Simulation summary

PbZnCu2Se4 [I-4, no. 82]
functional: HSE06 hybrid DFT
atomic volume: 24.1 Å3/atom

Nb3Ta4 [P6/mmm, no. 191]
functional: DFT (PBEsol)
elastic stiffness coefficient c33: 314.9 GPa
elastic stiffness coefficient c44: 31.48 GPa
maximum zone-centre phonon frequency ω_max of the modelled cell: 325.7 cm⁻¹
Poisson's ratio from the Hill-averaged bulk and shear moduli: 0.382
polycrystalline longitudinal sound velocity: 4.443 km/s
polycrystalline transverse sound velocity: 1.944 km/s

copper gallium disulfide (CuGaS2) [Cc, no. 9]
functional: DFT (PBEsol)
remark: doubtful: it relaxed to a cell whose proportions differ from the given one's by over 8%
shear modulus (VRH average): 38.07 GPa
Hill-averaged Young's modulus: 99.77 GPa
Poisson's ratio from the Hill-averaged bulk and shear moduli: 0.310
polycrystalline longitudinal sound velocity: 5.559 km/s
polycrystalline transverse sound velocity: 2.915 km/s

NaSrGaF6 [P312]
functional: HSE06 hybrid DFT
atomic volume: 14.7 Å3/atom

magnesium peroxide (MgO2) [Pa-3, no. 205], (001) plane strained biaxially by -3%
functional: optB88-vdW
remark: without LO-TO splitting
maximum zone-center phonon frequency (no LO-TO splitting): 873 cm⁻¹

Zn7HgSe8 [P3m1, no. 156]
functional: PET-MAD-S 1.6 (machine-learned potential)
shear modulus (VRH average): 26.54 GPa
Hill-averaged Young's modulus: 69.10 GPa
elastic stiffness coefficient c11: 93.99 GPa
elastic stiffness coefficient c12: 42.34 GPa
elastic stiffness coefficient c13: 34.92 GPa
elastic stiffness coefficient c33: 111.7 GPa

AuNi5 [P4/mmm, no. 123]
functional: OFR2
atomic volume: 11.6 Å3/atom

AlB2-type hafnium diboride [P6/mmm, no. 191]
functional: OFR2
theoretical E_gap: 0.00 eV
lab value: band gap = 0 eV (a metal, no gap)

Ca2SbI [R-3m, no. 166]
functional: r2SCAN meta-GGA
ΔHf: -1.53 eV/atom

Li4AuNI2 [Immm]
functional: PET-MAD-S 1.6 (machine-learned potential)
ΔHf: -0.89 eV/atom

Cu4AuSb [F-43m, no. 216]
functional: TM
ΔHf: 0.01 eV/atom

Zn3MgS2Se2 [R3m, no. 160], ε_[0001] = +1%, uniaxial
functional: r2SCAN meta-GGA
lowest ω_opt(Γ) (< 0 if imaginary): 46.30 cm⁻¹
mean electronic dielectric constant ε∞: 5.370
mean long-wavelength refractive index: 2.317
birefringence Δn (ne − no): -0.003

Sn3GeO4 [Pm]
functional: r2SCAN+rVV10
remark: without LO-TO splitting
maximum zone-center phonon frequency (no LO-TO splitting): 652 cm⁻¹

TaVGe4 [C2/m, no. 12], under an applied pressure of 20 GPa
functional: LDA (VWN)
DOS within ~0.2 eV of EF: 0.314 states/eV per atom

As3BN4 [P-43m]
functional: DFT (PBEsol)
ΔHf: 0.67 eV/atom

Al2Pt2YMg [P-3m1, no. 164]
functional: HSE12s+SOC
theoretical E_gap: 0.00 eV